First-principles data

Crystal & Space group & Functional & Remark & Result \\
\hline
Li₃Ti₃Ir₃SnSi₂ & Imm2 & r²SCAN+D3(BJ)-ATM & - & total (electronic + ionic) dielectric constant 29.1 \\
Hg₇Cu & Fmmm & r²SCAN & - & volumetric mass density 13.23 g cm⁻³; b-axis length 8.021 angstrom; c-axis lattice parameter 16.20 angstrom; mean bond length between the Hg site and its 12 nearest neighbours 3.260 angstrom \\
MgRuAgSi & F4̄3m & PBEsol & - & ρ(300 K) 18.5 uOhm cm \\
TaVAu₆ & Cmmm & SevenNet-0 (machine-learned potential) & - & V/N 17.5 A^3/atom \\
InAlZnO4 & R3m & r²SCAN & - & calculated electronic band gap 2.40 eV \\
MoNb₅N₆ & P6̄2m & PBEsol & - & single-crystal elastic constant C33 651.3 GPa; single-crystal elastic constant C44 203.1 GPa; Hill-averaged Poisson ratio 0.251; polycrystalline longitudinal sound velocity 8.508 km s⁻¹; aggregate shear-wave velocity V_S 4.909 km s⁻¹; Θ_D (elastic) 745.0 K \\
ordered Sc₀.₅Al₀.₅BN₂ & Pm & mTASK & - & harmonic average of the effective mass of holes over crystal directions 1.304 m_0 \\
BAl₂N₃ & Imm2 & r²SCAN & - & V/N 8.8 A^3/atom \\
KInS₂ & I4̄m2 & PET-OMat-S+D3(BJ) (machine-learned potential) & without LO-TO splitting & top zone-centre optical mode 298 1/cm \\
CuAgAl₂Se₂Te₂ & P1 & HSE06 & - & Ag–neighbour distance averaged over the 4 closest atoms 2.713 angstrom \\
Ti₂PtAu & Cmmm & MACE-MPA-0 (machine-learned potential) & - & enthalpy of formation -0.61 eV/atom \\
Sr₂Mn₂OSe₂F₂ & I4/mmm & HISS & doubtful & harmonic average of the effective mass of holes over crystal directions 1.275 m_0 \\
SrPd₂Si₂ & I4/mmm & r²SCAN & - & V/N 18.5 A^3/atom \\
Sr₂HfAlO₆ & Fm3̄m & HISS & - & calculated electronic band gap 0.00 eV \\
In2BC2 & I4/mmm & HSE12 & - & calculated electronic band gap 0.00 eV \\
Cd₃Sc₃As₃Se₂S & Cm & GW (G0W0 from r²SCAN) & - & calculated electronic band gap 2.34 eV \\